* indium gallium oxide (amorphous, 1 In per 1 Ga), O atom (bonded to 3 Ga; 3.07 Å from the defect) at an O vacancy (charge +2; the missing O was bonded to 3 Ga; nearest metals Ga at 2.2 Å, Ga at 2.2 Å, Ga at 2.8 Å, Ga at 2.9 Å and Ga at 3.5 Å): DFT-r2SCAN (remark: not checked against measurements; a learned potential made the glass; without the cell's charged background, about 0.2 eV higher per unit of positive charge; with the core hole its sign may differ) initial-state ΔBE(O 1s) vs. the O mean in the defect-free film 0.39 eV, initial-state O 1s core-level binding energy shift relative to the same atom in the defect-free structure 0.05 eV
* indium gallium oxide (amorphous, 3 In per 1 Ga), O atom (bonded to 1 In and 2 Ga; 2.91 Å from the defect) at an O vacancy (charge +2; the missing O was bonded to 3 In and 1 Ga; nearest metals In at 2.1 Å, Ga at 2.4 Å, In at 2.5 Å, In at 2.7 Å and Ga at 3.3 Å): DFT-r2SCAN (remark: not checked against measurements; a learned potential made the glass; without the cell's charged background, about 0.2 eV higher per unit of positive charge; with the core hole its sign may differ) initial-state ΔBE(O 1s) vs. the O mean in the defect-free film -0.17 eV, initial-state O 1s core-level binding energy shift relative to the same atom in the defect-free structure -0.02 eV